{"formula": "amorphous In-Ga oxide (In:Ga = 3:1)", "case": "In atom (bonded to 4 O; 3.94 Å from the defect) at an O vacancy with one H 3.2 Å away (charge -1; as H on metal; the missing O was bonded to 4 In; the metals nearest to the vacant site are In at 1.8 Å, In at 1.8 Å, In at 2.4 Å, In at 3.8 Å and In at 3.8 Å)", "xc": "HSE06 on r2SCAN geometries", "remark": "such values missed their lab check, which had only other elements; a learned potential made the glass; metals trap two of the electrons, and in HSE06 such forms are almost never as stable as charge +1", "nuclear quadrupole interaction constant C_Q(¹¹⁵In) [MHz]": -193}
{"formula": "amorphous In-Ga-Zn-O (In:Ga:Zn = 3:2:1)", "case": "O atom (bonded to 2 In and 1 Ga; 3.27 Å from the defect) at an O vacancy (charge 0; the missing O was bonded to 2 In, 1 Ga and 1 Zn; nearest metals Zn at 1.5 Å, Ga at 1.7 Å, In at 2.2 Å, In at 2.7 Å and In at 3.2 Å)", "xc": "r2SCAN", "remark": "not checked against measurements; a learned potential made the glass; with the core hole its sign may differ", "initial-state oxygen 1s core-electron binding energy minus its mean value in the film without defects [eV]": -0.10, "initial-state ΔBE(O 1s) vs. the same atom without the defect [eV]": -0.02}
{"formula": "elementary step *SiH3CH3 → *SiH2CH3 + *H on Si-terminated C54-TiSi2(111) in the presence of 1.7 preadsorbed C6H6 per nm²", "case": "cell cross-section 1.82 nm^2", "xc": "rev-vdW-DF2", "remark": "this method missed its lab check on clean surfaces' barriers", "E_a,rev (from separately adsorbed products) [eV]": 0.40}
{"formula": "amorphous indium zinc oxide with an atomic In:Zn ratio of 1:1", "case": "O atom (bonded to 2 In and 1 Zn; 3.37 Å from the defect) at an O vacancy with one H 4.6 Å away (charge -1; as H on metal; the missing O was bonded to 3 In and 1 Zn; the metals nearest to the vacant site are In at 1.7 Å, In at 2.3 Å, In at 2.5 Å, In at 2.5 Å and Zn at 3.5 Å)", "xc": "LAK on r2SCAN geometries", "remark": "such values missed their lab check; a learned potential made the glass; it may ionize in a larger cell; metals trap two of the electrons, and in HSE06 such forms are almost never as stable as charge +1", "¹⁷O NMR quadrupolar coupling parameter C_Q [MHz]": 3.71}
{"formula": "excess oxygen atom in a-Ti35Al15N50", "case": "in one cell, at the most stable site, with nearby atoms Al 1.76, Ti 1.93, Al 2.00 Å away, without zero-point energy", "xc": "r2SCAN", "remark": "not checked against measurements; a most stable site has a host atom moved to another place, and a lower one may have been missed; a learned potential made the glass", "solution energy E_s per dissolved atom at the energetically preferred site, from O2 gas (spin S = 1) [eV]": -5.56}
{"formula": "oxygen vacancy near the interface between Al2O3 and As-terminated In0.5Ga0.5As(001)", "case": "3.0 Å into the amorphous Al2O3 from interface 2, the lower As-terminated (001) face of In0.5Ga0.5As against Al2O3, at a site bonded to 3 Al, Fermi level at the VBM of In0.5Ga0.5As, against O2 molecules", "xc": "r2SCAN", "remark": "one site in one model; includes a wider rearrangement of the stack; not checked against measurements", "formation energy for a defect charge of 0 [eV]": 6.86}
{"formula": "surface reaction Mo(NH)I3(ads) → Mo(HI)NI2(ads) on Mo/N-terminated β-Mo2N(001)", "xc": "harmonic transition-state theory on RPBE//rev-vdW-DF2", "remark": "only an estimate, as no saddle converged", "lg(k_rev/s⁻¹) at 300 °C": 12.7}
{"formula": "theta-Al2O3", "case": "Zn interstitial (Zn_{i}), lowest-energy structure on the migration pathway", "xc": "r2SCAN", "remark": "not checked against measurements", "lowest principal value of the elastic dipole tensor for q = +2, E_F = E_VBM (positive = expansive) [eV]": 5.7, "elastic dipole tensor, middle principal component, q = +2, E_F at VBM, positive if the defect expands the lattice [eV]": 18.5, "largest principal elastic dipole component, q = +2, Fermi level referenced to and set at the VBM (positive sign for lattice dilation) [eV]": 28.1}
{"formula": "bare Au(111) slab", "case": "adsorbed product of the step MoCl5 → MoCl4* + Cl*, adsorption density 0.86 nm⁻²", "xc": "r2SCAN on r2SCAN+rVV10 geometries", "remark": "the real surface's full reconstruction is left out; the product may have lower forms", "WF after adsorption [eV]": 5.86}
{"formula": "reactant complex for gas-phase abstraction from Ga(C2H5)3 by CF3 to give Ga(CH3CH)(C2H5)2 and CHF3", "case": "doublet state", "xc": "ωB97X-D3(BJ)", "C-H internuclear distance for the bond broken in going from reactants to products [Å]": 1.10, "Mayer bond index of the C-H bond that the reaction cleaves": 0.93, "C-H bond distance (bond that forms during the reaction) [Å]": 3.04, "Mayer bond order of the C–H bond formed in the reaction": 0.00}
{"formula": "4H-SiC", "sg": "P63mc", "case": "Ga on Si's site next to vanadium (V, which isn't a vacancy) on Si's site, 4H polytype, charge -1, spin 1/2, on the hexagonal site of Si and the quasi-cubic site of Si, about Cs symmetry, nucleus: Ga with 4 C at 1.99 to 2.02 Å, part of the defect, 3.08 Å from the atom with the most spin", "xc": "HSE06", "⁶⁹Ga quadrupole coupling constant [MHz]": 11.8, "η_EFG": 0.31, "site spin magnetisation (Voronoi-cell integration) [electrons]": -0.003, "PAW-sphere p spin population of the atom [electrons]": -0.003, "d-orbital spin population in the atom's PAW sphere [electrons]": -0.001}
{"formula": "H2O* on C2H5-precovered Ru(10-15), 5.9 C2H5 nm⁻²", "case": "cell cross-section 1.35 nm^2", "xc": "optB88-vdW//rev-vdW-DF2", "remark": "the same calculation in rev-vdW-DF2 missed its lab check on clean surfaces; the layer has a lower arrangement that the search missed; the search may have missed a lower arrangement of the layer; it binds differently on the clean surface", "ΔΔE_ads vs. clean surface (positive = weaker binding) [eV]": 0.46}
{"formula": "AlH(CH3)2* ⟶ AlH(CH3)* + CH3* on Al/Sc-terminated Al3Sc(111) with a N(CH3)2 areal density of 4.3 per nm²", "case": "cell cross-section 1.16 nm^2", "xc": "rev-vdW-DF2", "remark": "this method missed its lab check on clean surfaces' barriers; the barrier may be far too high, as the path may not begin at the reactant's lowest pose; the surface itself rearranges; it binds differently on the clean surface", "ΔE_a,app (covered − clean), with gas-phase reference states [eV]": 1.02}
{"formula": "the reaction Hf(NH3)Cl3* → Hf(NH3)Cl2* + Cl* on Hf/N-terminated HfN(100)", "xc": "r2SCAN+rVV10//rev-vdW-DF2", "remark": "this method puts whole depositions too far uphill", "Δ_rE for separately adsorbed species [eV]": -0.03}
{"formula": "Co atom inserted into amorphous SrTiO3", "case": "averaged over cells with only the lowest-energy site of each counted", "xc": "r2SCAN", "remark": "not checked against measurements; a learned potential made the glass", "(+3/+2) defect level above the top of the valence band [eV]": 0.82, "(+2/+1) defect level above the top of the valence band [eV]": 2.41, "(+1/0) defect level above the top of the valence band [eV]": 3.25}
{"formula": "Sn atom inserted into amorphous La2O3", "case": "+2 charge state, average over supercells", "xc": "HSE06 on r2SCAN geometries", "remark": "not checked against measurements; a learned potential made the glass; a saddle is unconfirmed; a lower path may be missing; the glass settles at the lowest site, which raises the barrier", "barrier for 10 Å migration out of its deepest site [eV]": 5.07}
{"formula": "zircon-type HfSiO4", "case": "Al–Al complex (Al_{Si}–Al_{Si}), charge -1, spin 1/2, about Cs symmetry, nucleus: Hf with 8 O at 2.07 to 2.32 Å, 2.19 Å from the atom with the most spin", "xc": "PBEsol on HSE06 geometries", "remark": "this charge is never the stable one; the isotropic part lacks core polarization", "isotropic component of the ¹⁷⁷Hf hyperfine tensor [MHz]": -11.0, "dipolar ¹⁷⁷Hf hyperfine coupling constant T (A∥ = a_iso + 2T) [MHz]": -0.39}
{"formula": "hydroxylated monoclinic HfO2(-111) with terminal and bridging OH densities of 2.3 and 2.3 nm⁻² respectively", "case": "band of the Ta-Cl stretch of Cl bonded to Hf and Ta (mixed with the Ta-Cl stretch of Cl bonded to Ta; one mode per cell) at the reacting site after the step O-H* + TaCl5 → O-TaCl4* + HCl, supercell cross-section 1.3 nm²", "xc": "PBEsol", "remark": "not checked against measurements; the product may have lower forms; less sure, as it couples to atoms that were held; rough, from few k-points", "infrared intensity per cell, sum of the two in-plane polarizations [km/mol]": 120}
{"formula": "Si4O5N2 glass", "case": "reaction Si-N + HBr → Si-Br + H-N of one molecule with one Si-N bond, N bound to 3 Si is displaced from Si with 2 O and 2 N ligands, at a single representative 1.73 Å bond forming Si–N–Si angles of 107° and 129°", "xc": "PBE0-D3(BJ) on r2SCAN+rVV10 geometries", "remark": "a learned potential made the glass; the highest of 2 saddles; the attacked bond doesn't fully break", "theoretical E_g (Γ point, TS) [eV]": 5.32}
{"formula": "α-cristobalite SiO2(101) with 4.9 single silanols per nm²", "case": "etch step (*O)SiF3 + H2O(g) + H2O(g) → *OH + H2O(g) + SiF3(OH)(g) (H2O breaking the last Si-O back bond, with a second H2O as the proton's relay; once the site has reacted with 2 HF), 1.63 nm² cell", "xc": "r2SCAN+rVV10", "O–H distance of the newly created bond at the product geometry [Å]": 0.97}
{"formula": "Si(100)-(2×1) surface with every surface dimer terminated by one Cl per atom", "case": "etch step (*O)2(*SiCl)SiCl + Cl(g) → (*O)2SiCl2 + *SiCl• (Cl• breaking the Si-Si dimer bond; O inserted in two of its back bonds), 1.18 nm^2 surface supercell", "xc": "HSE06-D3(BJ)//r2SCAN+rVV10 with a CCSD(T) cluster correction", "remark": "not checked against measurements; without the halogen atom's spin-orbit coupling", "E_ads of the reactant prior to reaction (more negative = stronger binding) [eV]": -0.17}
{"formula": "InGaZnO4", "sg": "P2/m", "case": "Rh-on-Ga substitution (Rh_{Ga}), Ga and Zn ordered in rows, charge -1, spin 1/2, about Cs symmetry, nucleus: Ga with 5 O at 1.87 to 2.15 Å, 5.51 Å from the atom with the most spin", "xc": "HSE06", "remark": "rough, as it's sensitive to the k-mesh; the isotropic part lacks core polarization", "⁶⁹Ga principal hyperfine coupling constant (smallest in magnitude) [MHz]": 5.37, "intermediate-magnitude principal value of the ⁶⁹Ga hyperfine tensor [MHz]": 5.37, "⁶⁹Ga principal hyperfine coupling constant (largest in magnitude) [MHz]": 6.74}
{"formula": "adsorbate-free Cu(100) surface", "case": "ordered monolayer of the phosphonic acid C6H6F9O3P (R-PO(OH)2 → RPO3H* + ½ H2, R = 1H,1H,2H,2H-perfluorohexyl)", "xc": "r2SCAN+rVV10 on rev-vdW-DF2 geometries", "remark": "not checked against measurements; a small difference, which magnifies errors", "grafting energy per additional molecule between grafting densities of 2.25 and 2.63 nm⁻² (negative = favourable) [eV]": -2.7, "grafting energy per additional molecule between grafting densities of 2.63 and 3.16 nm⁻² (negative = favourable) [eV]": -2.2}
{"formula": "gas-phase ligand exchange NiCp(NO) + AlCl3 → NiCl(NO) + AlCpCl2", "xc": "ωB97M-V//ωB97X-D3(BJ)", "remark": "spin-contaminated", "Eckart transmission coefficient for the highest-energy transition state at 100 °C": 1, "Eckart transmission coefficient for the highest-energy transition state at 200 °C": 1, "Eckart transmission coefficient for the highest-energy transition state at 300 °C": 1, "Eckart transmission coefficient for the highest-energy transition state at 400 °C": 1}